Simulation summary

We ran GGA-PBEsol on LaAu<sub>2</sub>CuGa<sub>2</sub> [P-3m1] and found that its theoretical band gap is 0.00 eV.